formula	space group	system	method	calculated energy gap [eV]
rhombohedral SrI2	#166	isolated sheet, 2 ML	HSE06+D3	5.10